DFT results

[LAK on r2SCAN geometries] amorphous In-Ga oxide (In:Ga = 2:1), O atom (bonded to 3 In and 1 Ga; 2.51 Å from the defect) at interstitial H (charge -1; as a hydroxyl; nearest metals In at 2.4 Å, In at 2.5 Å, In at 2.5 Å, In at 2.6 Å and Ga at 3.0 Å) (remark: such values missed their lab check; a learned potential made the glass; metals trap two of the electrons, and in HSE06 such forms are almost never as stable as charge +1; includes a lasting rearrangement of the glass): C_Q(¹⁷O) = -2.63 MHz
[HSE06 on r2SCAN geometries] amorphous InGaZnO_x (In/Ga/Zn molar ratio 1/4/1), O atom (bonded to 1 In and 2 Ga; 2.70 Å from the defect) at an O vacancy (charge 0; the missing O was bonded to 1 In, 1 Ga and 1 Zn; nearest metals In at 2.3 Å, Zn at 2.3 Å, Ga at 2.6 Å, Ga at 2.6 Å and Zn at 3.2 Å) (remark: such values missed their lab check; a learned potential made the glass; it may ionize in a larger cell; includes a lasting rearrangement of the glass): C_Q(¹⁷O) = 5.00 MHz